Crystal, Symmetry, System, Theory, Remark, Result
amorphous oxide with a metal composition of In:Ga:Zn = 1:1:2, -, "O atom (bonded to 1 In, 1 Ga and 2 Zn; to 1 Ga and 2 Zn without the defect; 1.99 Å from the defect) at an O vacancy (charge +2; the missing O was bonded to 2 In and 2 Zn; nearest metals Zn at 1.8 Å, In at 2.3 Å, In at 2.3 Å, Zn at 2.8 Å and Ga at 3.3 Å)", HSE06 on r2SCAN geometries, such values missed their lab check; a learned potential made the glass, ¹⁷O C_Q -3.99 MHz
HfZrO4, Pc, "Sr on Hf's site next to W on Hf's site, polar orthorhombic phase, Hf and Zr in alternate (001) planes, charge -2, spin 1, about C1 symmetry, nucleus: O with 1 W at 2.07 Å, 1 Hf at 2.13 Å and 1 Zr at 2.15 Å, 2.07 Å from the atom with the most spin", r2SCAN on HSE06 geometries, in a test radical the isotropic part was over 25% off the all-electron value, Fermi contact hyperfine coupling a_iso of ¹⁷O -1.85 MHz; electron–nuclear dipolar coupling constant T for ¹⁷O (A∥ = A_iso + 2T) 1.69 MHz
Ti-doped tetragonal HfO2 (P42/nmc) with 6.25% of the cation sites substituted, -, "clamped to the polar phase's (111) plane at -2% biaxial strain, in its own lowest orientation, one quasi-random Hf30Ti2O64 cell", DFT (LDA), "the same calculation in r2SCAN+rVV10 missed its lab check; the tetragonal cell is distorted, and is tetragonal only on average", total energy difference with respect to the Pca2_1 ferroelectric film 21.8 meV per formula unit
DB_Si (Si2O back-bond configuration) with added Cl near the HfSiO4/Si(001) interface, -, "0.6 Å into the Si from interface 2, the lower (001) face of Si against HfSiO4", HISS, one site in one model; shallow levels aren't counted; a lower structure may be missing, stable charge state throughout the Si band gap 0.00 e
indium-doped P6₃mc GaN with 1.39% substitution on the gallium sublattice (6.1×10²⁰ dopant atoms/cm³), -, "periodic array of neutral dopants, at the undoped r2SCAN lattice, no spin-orbit coupling", LAK on r2SCAN geometries, not checked against measurements, EV(doped) − EV(undoped) with the host cores aligned 0.005 eV; Bloch spectral weight of the VB edge 99 %; In character of the VBM 0.6 %; host-core-aligned shift of the conduction band minimum (CBM) with doping -0.018 eV; conduction-band-edge spectral weight after doping 100 %; In contribution to the conduction band minimum 1.4 %
a single Sn adatom on Cu(110), -, -, r2SCAN+rVV10, this method missed its lab check on metal adatoms, atomic adsorption energy with respect to the isolated atom (negative means binding) -4.417 eV
8-formula-unit BaZrO3 perovskite supercell with 1 In substituted for Zr and 1 F for O, -, "lowest arrangement found, stress-free, space group Pm, pseudocubic axes a ≤ b ≤ c", r2SCAN+rVV10, not checked against measurements; its symmetry isn't settled, a-axis lattice constant 4.186 Å; unit-cell dimension b 4.197 Å; c 4.211 Å; volume per f.u. 73.98 Å³; mean interoctahedral B–X–B bond angle 173.7 degrees
hexagonal gallium mononitride, -, "interstitial Au (Au_i), charge +2, spin 1/2, about Cs symmetry, nucleus: Ga with 4 N at 1.88 to 2.22 Å, 1 Au at 2.33 Å and 3 Ga at 2.57 to 2.73 Å, part of the defect, 3.54 Å from the atom with the most spin", DFT-HSE06, the isotropic part lacks core polarization, isotropic hf interaction constant a of ⁶⁹Ga -6.95 MHz; axial hyperfine coupling constant b of ⁶⁹Ga (with A∥ = a + 2b) -1.12 MHz
dissociation of adsorbed MoI4 into adsorbed MoI3 and I on C2H5-precovered Mo(110) (3.6 C2H5 per nm²), -, 1.12 nm² cell, harmonic transition-state theory on RPBE//rev-vdW-DF2, "an adsorbed state may be short-lived; it may split as it lands; the barrier may be too high, as the path starts above the reactants' lowest state; the saddle has no imaginary mode on a rigid slab; the layer rearranges into a higher form than its reference, and a lower one may exist; may be too fast, as any rise to the separated fragments isn't counted", "200 °C forward rate constant, log10(k/s⁻¹) 10.5; 300 °C forward rate constant, log10(k/s⁻¹) 10.8; 400 °C forward rate constant, log10(k/s⁻¹) 11.1"
adsorbate-free Ge(100) with buckled Ge-Ge dimers in a p(2×2) arrangement, -, "N atom (bonded to 2 C and Zr, and to Ge of the surface; one of 2 alike) of intact adsorbed Zr(NMe2)4, coverage 0.78 per nm²", r2SCAN ΔSCF on r2SCAN+rVV10 geometries, not checked against measurements, core-level shift (CLS) of N 1s relative to N with 2 C and one Zr as bonded neighbours in the isolated Zr(NMe2)4 molecule 0.86 eV; initial-state component of the N 1s chemical shift with respect to nitrogen bonded to 2 C and one Zr in gaseous tetrakis(dimethylamino)zirconium 2.69 eV; final-state component of the N 1s XPS shift relative to N with 2 C and Zr neighbors in gaseous tetrakis(dimethylamido)zirconium -1.83 eV
cluster of 5 Sn atoms on a 1L h-BN sheet, -, unreacted with the surface, rev-vdW-DF2, the same calculation in r2SCAN+rVV10 missed its lab check, flat-lying to heaped or upright conversion energy -0.86 eV
"Si(100)-(2×1) with two Cl atoms per dimer, one at each end", -, "C atom (in C4H11O3P; bonded to 3 H and C) of reacted BuPO3H2 (bonded to the surface, from which Cl came loose), coverage 0.42 per nm²", PBEsol ΔSCF on r2SCAN+rVV10 geometries, "its lab check passed, but had no case like this; other products may be lower", "EB(C 1s) (adsorbate-free surface E_vac = 0, calibrated to one experimental line) 290.19 eV"
a-SnO2 with interstitial H, -, 156-atom sample no. 1, DFT-HSE06, "a learned potential made the glass; the activation energy is too high, to judge by measurements on In-Ga-Zn oxides", "long-range diffusion barrier relative to the most stable site, q = +1 1.36 eV"
HCl* → Cl* + H* on Si-terminated NbSi2(10-12) with 3.9 SiCl/nm² precoverage, -, 1.53 nm² cell, r2SCAN+rVV10//rev-vdW-DF2, the same calculation in rev-vdW-DF2 missed its lab check on clean surfaces' barriers, "forward activation barrier from the adsorbed reactant 0.25 eV; reverse barrier height, Eb,rev, from products at infinite separation on the surface 1.23 eV; transition-state level on the energy profile, with the gas-phase reactant as zero -0.04 eV"
gaseous TeF2, -, name: tellurium difluoride, binary-encounter-Bethe (BEB) theory on G0W0 levels//ωB97X-D3(BJ), not checked against measurements, electron energy at the peak of the ionisation cross section 84 eV
"ZrO2 (polar orthorhombic, No. 29) doped with Y and Mo on 6.25% and 3.12% of the cation sites respectively", -, "stress-free, one quasi-random Zr29Y2MoO64 cell, uniform polarization reversal through the tetragonal structure", r2SCAN+rVV10, -, mean anion travel with respect to the cation sublattice 0.566 Å; effective charge of an anion over its travel -1.97 e
amorphous Ga-Zn-O with Ga:Zn = 5:1, -, "O atom (bonded to 2 Ga and 1 Zn; 2.43 Å from the defect) at an O vacancy with one H 2.2 Å away (charge -1; as H on metal; the missing O was bonded to 2 Ga and 1 Zn; the metals nearest to the vacant site are Ga at 1.4 Å, Ga at 1.6 Å, Zn at 2.4 Å, Ga at 2.7 Å and Zn at 3.1 Å)", DFT-r2SCAN, "not checked against measurements; a learned potential made the glass; metals trap two of the electrons; without the cell's charged background, about 0.2 eV higher per unit of positive charge; with the core hole its sign may differ", "initial-state oxygen 1s core-electron binding energy minus its mean value in the film without defects 0.08 eV; O 1s binding energy shift without final-state effects, relative to the same atom in the absence of the defect 0.36 eV"
the gas-phase protolysis NbH3Cp2 + HCOOH → NbH2(HCOO)Cp2 + H2, -, -, PW6B95-D3(BJ)//ωB97X-D3(BJ), the same calculation in ωB97M-V missed its lab check on activation energies, "Δ‡H at 298 K (singlet PES, referenced to separated reactants) 81.3 kJ/mol"
zinc-blende Si0.5Ge0.5, -, "F–B defect pair (F_i–B_Si), an ordered alloy, charge -1, spin 1/2, about C3v symmetry, nucleus: Si with 4 Ge at 2.36 to 2.40 Å, 2.36 Å from the atom with the most spin, mean of 3 alike", r2SCAN on HSE06 geometries, this charge is never the stable one; probably depends on the cell's size; the isotropic part lacks core polarization, A_iso(²⁹Si) -73.0 MHz; b(²⁹Si) (A∥ = a + 2b) -2.40 MHz
amorphous In-Ga oxide (In:Ga = 1:5), -, "O atom (bonded to 3 Ga; to 1 In and 3 Ga without the defect; 3.93 Å from the defect) at an O vacancy (charge 0; the missing O was bonded to 1 In and 2 Ga; nearest metals In at 1.4 Å, Ga at 1.5 Å, Ga at 2.5 Å, In at 3.4 Å and Ga at 3.6 Å)", DFT-r2SCAN, such values missed their lab check; a learned potential made the glass, ¹⁷O C_Q 5.67 MHz; quadrupolar asymmetry 0.16
TiN, Fm-3m, "cleavage through a sheet of Ir on Ti sites in the (100) plane, 2.79 Ir per nm² or 1 per 4 primitive cells of the plane, neutral cell, cut between atomic planes 2.12 Å apart, with Ti and N outermost on both sides", DFT-r2SCAN, -, "maximum atomic moment m_max at a rigid cleavage opening of 0.65 Å 0.44 Bohr magnetons; maximum atomic moment m_max at a rigid cleavage opening of 0.9 Å 0.43 Bohr magnetons; largest local moment μ_max in the unrelaxed, widely separated halves 0.40 Bohr magnetons"
"fluorinated β-Ga2O3(010), with 11.6 F per nm²", -, "ligand transfer F* + CH3COCl → Cl* + CH3COF, which hands Cl to a top Ga atom (originally bonded to 3 F and 2 O), 1.37 nm² cell", RPBE//r2SCAN+rVV10, "r2SCAN+rVV10 missed its lab check on barriers; a lower path may exist; a more strongly bound state lies off this path; the barrier may be largely the molecule's release from another site; the ligand ends on another atom; the saddle covers only part of the step; the surface is metastable, as it has a lower form", overall activation barrier including product desorption (maximum energy increase from any state to a subsequent one) 0.31 eV
InGaZnO4 (indium gallium zinc oxide), -, "recoiling O atom, layered, Ga/Zn-ordered structure, axes b < a < c, bonded to 1 Ga and 3 In, 182-atom cell at 0 K, kicked about 3° off [100], 62° from pointing at a bonded neighbour, on a line that passes 0.9 Å from the In atom 3.9 Å ahead", r2SCAN molecular dynamics, "may be off, as a trajectory didn't conserve energy well", highest kinetic energy reached by any atom except the primary knock-on atom after a recoil of 14.3 eV 1.0 eV
amorphous oxide with a metal composition of In:Ga:Zn = 1:4:1, -, "O atom (of a hydroxyl; neighbours Ga at 1.91 Å (which has 4 O), Ga at 1.93 Å (5 O); H at 0.983 Å; 0.98 Å from the defect) at interstitial H (charge +1; as a hydroxyl; nearest metals Ga at 2.4 Å, Ga at 2.4 Å, Ga at 2.8 Å, Zn at 2.9 Å and Ga at 3.0 Å), 1 eV broadening, energy scale calibrated to ZnO's measured peak", LAK with a full core hole on r2SCAN geometries, not checked against measurements; a learned potential made the glass, σ_peak of the O K-edge absorption (single peak) 1.60 Mb
the reaction SiH2Cl2* → SiHCl2* + H* on Ni/Si-terminated NiSi(111) precovered with 8.6 CO per nm², -, 1.16 nm² cell, harmonic transition-state theory on RPBE//rev-vdW-DF2, "the layer rearranges into a higher form than its reference, and a lower one may exist; the surface itself rearranges; the barrier may be too high, as the path starts above the reactants' lowest state", "log10 of the reverse rate constant in s⁻¹ at 300 °C, per site at unit coverages -1.2"
Ru (elemental ruthenium), "P6_3/mmc, hexagonal", substitutional Y impurity (YRu), DFT-r2SCAN, not checked against measurements, "dissolution energy of Y, referenced to bulk Y 1.31 eV"
rearranged form of amorphous Al2O3 with F, -, "one impact of a neutral 25 eV H atom, incident along the normal, aimed at a point 0.1 Å from the highest Al atom, on a line that passes 0.84 Å from F 1.3 Å above the top and 0.10 Å from Al at the top, slab at 0 K, at the moment of the greatest force on the projectile", PBEsol on r2SCAN geometries, "not checked against measurements; one trajectory, not a mean; a learned potential made the glass", system potential energy measured from that of the unperturbed target and the free projectile 21.00 eV
HfO2 (hafnium(IV) oxide), "Pca2_1, orthorhombic", "Zr–N defect pair (ZrHf–NO), charge +3, at a 3-fold site of O, C1 symmetry, local vibrational mode: the highest of 2, mainly a stretch of O-N", DFT-r2SCAN, "its lab check passed, but had no case like this", harm. freq. 936 1/cm; harmonic wavenumber after ¹⁴N → ¹⁵N isotopic substitution at the defect N atom 916 1/cm; harmonic wavenumber after ¹⁶O → ¹⁸O isotopic substitution of one oxygen atom 1.45 Å from the defect's nitrogen 922 1/cm
α-cristobalite SiO2 (101) with silanol number αOH = 4.9 nm⁻² (single silanols), -, "O atom (in C3MnO3; bonded to C; one of 3 alike) of the adsorbed product of the step O-H* + Mn(MeCp)(CO)3 → O-Mn(CO)3* + MeCpH, coverage 0.61 per nm²", PBEsol ΔSCF on r2SCAN+rVV10 geometries, "its lab check passed, but had no case like this; the product may have lower forms", "EB(O 1s) (adsorbate-free surface E_vac = 0, calibrated to one experimental line) 538.88 eV; O 1s chemical shift referenced to the substrate's own O 1s line 0.94 eV"
the aqueous cleavage of the Si-O bond of Si(OH)2F-OSiH3 (a cluster model of SiO2) by HF2⁻, -, "6 further explicit waters, etchant at 1 mol/L, associative path", ωB97M-V/SMD//B3LYP-D4, this method missed its lab check, "Gibbs free energy of association of the separated reactants into the reactant complex at 25 °C 19.9 kJ/mol; G_rel of the 1st TS (forming Si–F bond, 25 °C, zero at separated reactants) 37.1 kJ/mol; ΔG for forming the first intermediate, an adduct, from the separate reactants at 25 °C 13.5 kJ/mol; Gibbs free energy change from the separated reactants to the second intermediate, an adduct, at 25 °C 28.0 kJ/mol; Gibbs free energy of TS3 (Si-O bond cleavage) relative to the separated reactants at 25 °C 30.5 kJ/mol; free energy of the product complex with respect to the isolated reactants at 25 °C 12.2 kJ/mol"
protolytic elimination of CH4 from In(CH3)2(OH) + H2O to form In(CH3)(OH)2 in the gas phase, -, -, PBE0-D3(BJ)//ωB97X-D3(BJ), the same calculation in ωB97M-V missed its lab check on activation energies, "Δ‡H at 298 K (singlet PES, referenced to separated reactants) 52.1 kJ/mol"
amorphous oxide with a metal composition of In:Ga:Zn = 3:2:1, -, "In atom (bonded to 6 O; 3.13 Å from the defect) at interstitial H (charge -1; as a hydroxyl; nearest metals Zn at 2.4 Å, Zn at 2.6 Å, Ga at 2.7 Å, In at 2.7 Å and In at 3.0 Å)", DFT-r2SCAN, "such values missed their lab check, which had only other elements; a learned potential made the glass; metals trap two of the electrons, and in HSE06 such forms are almost never as stable as charge +1; includes a lasting rearrangement of the glass", nuclear quadrupole interaction constant C_Q(¹¹⁵In) 212 MHz; quadrupolar asymmetry 0.34